Calculated properties

[binary-encounter-Bethe (BEB) theory on G0W0 levels//ωB97X-D3(BJ)] gaseous Co(CO)(NO)(thf), name: carbonyl(nitrosyl)(tetrahydrofuran)cobalt (remark: not checked against measurements; spin-contaminated): total ionization cross section at an incident electron energy of 8 eV = 0.156 Å², total ionization cross section at an incident electron energy of 10 eV = 0.820 Å², total ionization cross section at an incident electron energy of 12 eV = 1.56 Å², total ionization cross section at an incident electron energy of 15 eV = 3.07 Å², total ionization cross section at an incident electron energy of 20 eV = 7.24 Å², total ionization cross section at an incident electron energy of 30 eV = 14.2 Å²
[binary-encounter-Bethe (BEB) theory on G0W0 levels//ωB97X-D3(BJ)] gaseous YCp, name: (cyclopentadienyl)yttrium (remark: not checked against measurements; a ground state's spin is unsure): total ionization cross section at an incident electron energy of 8 eV = 2.47 Å², total ionization cross section at an incident electron energy of 10 eV = 4.20 Å², total ionization cross section at an incident electron energy of 12 eV = 5.92 Å², total ionization cross section at an incident electron energy of 15 eV = 8.18 Å², total ionization cross section at an incident electron energy of 20 eV = 11.6 Å², total ionization cross section at an incident electron energy of 30 eV = 15.8 Å²
[binary-encounter-Bethe (BEB) theory on G0W0 levels//ωB97X-D3(BJ)] gaseous As(vinyl)2, name: divinylarsenic (remark: not checked against measurements): total ionization cross section at an incident electron energy of 8 eV = 0.0725 Å², total ionization cross section at an incident electron energy of 10 eV = 0.431 Å², total ionization cross section at an incident electron energy of 12 eV = 1.43 Å², total ionization cross section at an incident electron energy of 15 eV = 3.37 Å², total ionization cross section at an incident electron energy of 20 eV = 6.66 Å², total ionization cross section at an incident electron energy of 30 eV = 11.2 Å²
[binary-encounter-Bethe (BEB) theory on G0W0 levels//ωB97X-D3(BJ)] gaseous Zn(SiMe3), name: (trimethylsilyl)zinc (remark: not checked against measurements): total ionization cross section at an incident electron energy of 8 eV = 0.449 Å², total ionization cross section at an incident electron energy of 10 eV = 1.03 Å², total ionization cross section at an incident electron energy of 12 eV = 2.05 Å², total ionization cross section at an incident electron energy of 15 eV = 4.00 Å², total ionization cross section at an incident electron energy of 20 eV = 7.97 Å², total ionization cross section at an incident electron energy of 30 eV = 13.1 Å²
[binary-encounter-Bethe (BEB) theory on Hartree-Fock orbitals with an ωB97M-V threshold] gaseous Ti(NHMe)(NMe2)3, name: tris(dimethylamido)(methylamido)titanium (remark: not checked against measurements): total ionization cross section at an incident electron energy of 8 eV = 0.0983 Å², total ionization cross section at an incident electron energy of 10 eV = 0.770 Å², total ionization cross section at an incident electron energy of 12 eV = 1.97 Å², total ionization cross section at an incident electron energy of 15 eV = 4.51 Å², total ionization cross section at an incident electron energy of 20 eV = 11.1 Å², total ionization cross section at an incident electron energy of 30 eV = 21.2 Å²
[binary-encounter-Bethe (BEB) theory on G0W0 levels//ωB97X-D3(BJ)] gaseous Ti(NMe2)2(OH), name: bis(dimethylamido)(hydroxo)titanium (remark: not checked against measurements): total ionization cross section at an incident electron energy of 8 eV = 0.125 Å², total ionization cross section at an incident electron energy of 10 eV = 0.871 Å², total ionization cross section at an incident electron energy of 12 eV = 1.90 Å², total ionization cross section at an incident electron energy of 15 eV = 4.25 Å², total ionization cross section at an incident electron energy of 20 eV = 9.39 Å², total ionization cross section at an incident electron energy of 30 eV = 16.7 Å²
[binary-encounter-Bethe (BEB) theory on Hartree-Fock orbitals with an ωB97M-V threshold] gaseous Fe(C6H6)(C4H6), name: (benzene)(butadiene)iron (remark: not checked against measurements; its ionization threshold is unsure): total ionization cross section at an incident electron energy of 8 eV = 0.894 Å², total ionization cross section at an incident electron energy of 10 eV = 2.26 Å², total ionization cross section at an incident electron energy of 12 eV = 3.62 Å², total ionization cross section at an incident electron energy of 15 eV = 6.17 Å², total ionization cross section at an incident electron energy of 20 eV = 11.0 Å², total ionization cross section at an incident electron energy of 30 eV = 18.7 Å²
[binary-encounter-Bethe (BEB) theory on G0W0 levels//ωB97X-D3(BJ)] gaseous ReBr, name: rhenium monobromide (remark: not checked against measurements; a ground state's spin is unsure): total ionization cross section at an incident electron energy of 8 eV = 0.0202 Å², total ionization cross section at an incident electron energy of 10 eV = 0.367 Å², total ionization cross section at an incident electron energy of 12 eV = 1.33 Å², total ionization cross section at an incident electron energy of 15 eV = 3.41 Å², total ionization cross section at an incident electron energy of 20 eV = 6.07 Å², total ionization cross section at an incident electron energy of 30 eV = 9.01 Å²